DFT results

## [Ir(OH)4(H2O)2]⁻ in aqueous solution, octahedral, singlet
B3LYP-D4/C-PCM with no outer waters results
shortest Ir–O(hydroxo) bond distance: 2.022 angstrom
longest Ir–OH bond length: 2.072 angstrom
Ir–OH₂ distance: 2.146 angstrom